Computed values

Compound, Case, Theory, Remark, ε_∞ (mean)
Pca2₁ ZrO2 with La on 6.25% and Mo on 3.12% of the cation sites, "no applied stress, one SQS realization with cell contents Zr29La2MoO64", DFT-PBEsol, not checked against measurements, 5.61
"O-deficient, Fe-doped monoclinic Hf0.5Zr0.5O2 (P21/c), 12.5% of cation sites holding Fe and 3.12% of O sites empty for charge neutrality", "no applied stress, one SQS realization with cell contents Hf14Zr14Fe4O62", DFT-PBEsol, not checked against measurements, 5.41